First-principles data

According to PBEsol (partly with r2SCAN force constants) + T-matrix, a Zn_i center in cubic diamond (C) (q = -1, 1 unpaired spin) (remark: not checked against measurements; leaves out scattering by the defect's spin or reorientation; from a small supercell, whose images affect the defect strongly) has a resonant phonon-scattering frequency of 6.8 THz.

According to r2SCAN + T-matrix, Cd on Si's site in 3C-SiC (F-43m) (charge -2) (remark: not checked against measurements; the defect's scattering is probably a little low; a weak resonance can come from the cell's size) has a resonant phonon-scattering frequency of 4.1 THz.

At the HSE06 (partly with r2SCAN force constants) + T-matrix level, a Ca_Al center in wurtzite AlN (charge state -1) (remark: not checked against measurements; the defect's scattering is probably a little low; a weak resonance can come from the cell's size) shows a resonant phonon-scattering frequency of 4.6 THz.

According to HSE06 (partly with r2SCAN force constants) + T-matrix, a Sn_Al center in corundum (Al2O3) (charge state -1) (remark: not checked against measurements; the defect's scattering is probably a little low; a weak resonance can come from the cell's size) has a resonant phonon-scattering frequency of 3.4 THz.

At the HSE06 (partly with r2SCAN force constants) + T-matrix level, a Cu_i center in zinc-blende BN (charge state +1) (remark: not checked against measurements; the defect's scattering is probably a little low; a weak resonance can come from the cell's size; from a small supercell, whose images affect the defect strongly) shows a resonant phonon-scattering frequency of 3.9 THz.

At the PBEsol (partly with r2SCAN force constants) + T-matrix level, a Zr_Ga center in β-Ga2O3 (charge state +1, on the octahedral gallium site) (remark: not checked against measurements; the defect's scattering is probably a little low; a weak resonance can come from the cell's size) shows a resonant phonon-scattering frequency of 2.6 THz.

According to r2SCAN + T-matrix, a Sb_Be center in wurtzite BeO (P6_3mc) (charge state +1) (remark: not checked against measurements; the defect's scattering is probably a little low; a weak resonance can come from the cell's size) has a resonant phonon-scattering frequency of 1.8 THz.

At the PBEsol (partly with r2SCAN force constants) + T-matrix level, a Ru_Si center in c-Si (charge-neutral) (remark: not checked against measurements; from a small supercell, whose images affect the defect strongly) shows a resonant phonon-scattering frequency of 2.4 THz.

According to r2SCAN + T-matrix, an Au_Ga center in zinc-blende GaAs (F-43m) (charge state -2) (remark: not checked against measurements; the defect's scattering is probably a little low; a weak resonance can come from the cell's size) has a resonant phonon-scattering frequency of 1.2 THz.

According to PBEsol (partly with r2SCAN force constants) + T-matrix, an O_N center in wurtzite InN (P6_3mc) (charge state +1) (remark: not checked against measurements; the defect's scattering is probably a little low; a weak resonance can come from the cell's size; the host's gap nearly or wholly closes in this functional) has a resonant phonon-scattering frequency of 5.4 THz.

According to r2SCAN + T-matrix, a Zr_Al center in cubic AlP (charge state +1) (remark: not checked against measurements; the defect's scattering is probably a little low; a weak resonance can come from the cell's size) has a resonant phonon-scattering frequency of 2.5 THz.

At the r2SCAN + T-matrix level, an As_O center in MgO (Fm-3m) (q = +1, 2 unpaired spins) (remark: not checked against measurements; the defect's scattering is probably a little low; a weak resonance can come from the cell's size; leaves out scattering by the defect's spin or reorientation) shows a resonant phonon-scattering frequency of 3.9 THz.